Computed values

[DFT-r2SCAN] CaThP2 (space group R-3m): density = 5.40 g/cm³, energy above competing phases = -44 meV/atom, cohesive energy = 5.34 eV/atom
[r2SCAN+rVV10] Ta5Sb3As (space group Cm): shear modulus = 72 GPa, Young's modulus = 180 GPa
[perturbation theory (r2SCAN)] CsSn2GeSb3 (space group Pnma), temperature: 900, bands: hse06, carriers: electrons, doping: 19: electronic permittivity, as AMSET was given it = 11.9
[DFT-PBEsol] MnBe (space group #221): formation energy = -0.03 eV per atom
[DFT-r2SCAN] ZnGa₂SiN₄ (space group #121), temperature: 300, grain: 20: lattice thermal conductivity along c at 300 K by the Boltzmann equation in r2SCAN = 73.66 W/(m K)
[DFT-HSE06] MgS (space group #194): lattice thermal conductivity along a at 300 K by the Boltzmann equation in HSE06 = 13.05 W/(m K), lattice thermal conductivity along b at 300 K by the Boltzmann equation in HSE06 = 13.05 W/(m K), lattice thermal conductivity along c at 300 K by the Boltzmann equation in HSE06 = 24.20 W/(m K), free path beyond which half of the heat is carried at 300 K by the Boltzmann equation in HSE06 = 48.1 nm, mean lattice thermal conductivity with one isotope of each element at 300 K by the Boltzmann equation in HSE06 = 17.10 W/(m K), share of the heat-carrying phonons' scattering that is by four-phonon collisions at 300 K by the Boltzmann equation in HSE06 = 12.8 %
[PBE0] Cs2Rb3KTa2O8 (space group R3): theoretical least direct gap = 5.71 eV, density = 4.47 g/cm³, energy above competing phases = 29 meV/atom
[G0W0 with spin-orbit coupling] K₈Bi₃Ta₅O₂₄ (space group #166): theoretical band gap = 3.20 eV